| Formula | Space group | System | experiment | Functional | Remark | Result |
|---|---|---|---|---|---|---|
| ordered Mg₀.₈Cd₀.₂Te | I4̄ | - | - | HSE06 | - | computed smallest direct gap 2.95 eV; computed band gap with SOC 2.66 eV |
| TaV₄W₁₇PbAs | I4mm | - | - | r2SCAN | - | calculated density 16.07 g/cc; energy relative to competing phases 85 meV atom⁻¹; cohesion energy 7.03 eV per atom; D(EF) 0.47 per eV per atom |
| hafnium arsenide Hf₅As₄ | I4/m | (110) surface plane | - | r2SCAN | - | E_surf 0.77 J/m^2 |
| Sc₄IrGa₁₂ intermetallic | Im3̄m | - | - | r2SCAN | - | compression modulus 99 GPa |
| ruthenium aluminum germanide Ru₃Al₂Ge₂ | I4/mmm | - | - | r2SCAN | - | compression modulus 201 GPa |
| zinc sulfide Zn₁₉S₁₈ | P3m1 | (011̄1) surface plane | - | r2SCAN | may be polar | E_surf 0.91 J/m^2 |
| vanadium selenide V₂Se₉ | C2/c | - | - | r²SCAN+rVV10 | - | calculated density 4.98 g/cc; energy relative to competing phases -5 meV atom⁻¹; cohesion energy 3.58 eV per atom |
| LiBa₃TeF₅ | P4/nmm | - | - | r2SCAN | - | calculated density 4.89 g/cc; energy relative to competing phases 37 meV atom⁻¹; cohesion energy 4.98 eV per atom |
| hexagonal Ni₂In | - | (0001) surface plane, non-spin-polarized | - | PBEsol | perhaps lowered by a distortion | E_surf 1.27 J/m^2 |
| Hf₄C₃As | P6₃/mmc | - | - | r2SCAN | - | net magnetic moment μ 0.00 Bohr magnetons per atom |
| ZnSc4Hf(AsO4)6 | Imm2 | - | - | evGW0 | - | computed VBM–CBM gap 6.81 eV |
| Ta3Sb5O16 | P-1 | - | - | PBEsol | - | formation energy -2.06 eV per atom |
| titanium ruthenium antimonide Ti₁₆Ru₁₅Sb | Fm3̄m | (100) surface plane | - | r2SCAN | - | E_surf 2.60 J/m^2 |
| tetragonal BaSnF₄ | - | - | - | r²SCAN+rVV10 | - | net magnetic moment μ 0.00 Bohr magnetons per atom |
| Hg3In2Te2O12 | Pn-3 | - | - | r²SCAN+rVV10 | - | net magnetic moment μ 0.00 Bohr magnetons per atom |
| copper aluminum sulfide CuAlS₂ | Pmc2₁ | - | CuAlS2 (chalcopyrite, I-42d): density = 3.47 g/cm³ | r²SCAN+rVV10 | - | calculated density 3.53 g/cc; energy relative to competing phases 13 meV atom⁻¹; cohesion energy 4.46 eV per atom |
| strontium tantalum oxide Sr₅Ta₆O₂₀ | P1̄ | - | - | r2SCAN | - | elastic shear modulus 69 GPa; Young's modulus of elasticity 174 GPa |
| uranium hafnium phosphide U₄Hf₅P₁₀ | C2/m | - | - | r2SCAN | - | maximum atomic magnetic moment μ_max 2.07 μB; μ_0M_s 0.00 T; absolute spin polarisation at the Fermi level 0.00 %; E(lowest non-FM order) − E(FM) -9.2 meV per magnetic atom |
| Cs₆Ta₅NbBrF₃₅ | P1 | - | - | HSE06 | - | computed VBM–CBM gap 4.52 eV |
| Ra4TiO6 | I4/mmm | - | - | HSE06 | - | computed VBM–CBM gap 2.87 eV |
| VW₈ intermetallic | I4/mmm | Cu in dilute solid solution | - | r2SCAN | - | ΔH_sol(Cu) 1.80 eV; ΔH_sol(Cu) at saturation 1.80 eV; Cu-induced volume change per dopant atom -0.7 Å^3; heat of solution at saturation minus that from the element 0.00 eV |
| Se₅S | P1 | (11̄0) surface plane | - | r²SCAN+rVV10 | - | E_surf 0.21 J/m^2 |
| copper magnesium nickel oxide Cu₄Mg₄NiO₉ | C2/m | - | - | HSE06 | - | computed VBM–CBM gap 3.11 eV |
| lithium copper platinum oxide LiCu₅Pt₆O₁₂ | P2/m | - | - | r2SCAN | - | formation energy -0.75 eV per atom |